Computed values

## Mg3Cd5S8 (space group R3m)
r²SCAN results
theoretical band gap: 2.10 eV

## hexagonal YTlSeTe (space group P-6m2, #187)
r2SCAN+rVV10 results
theoretical smallest direct gap: 2.104 eV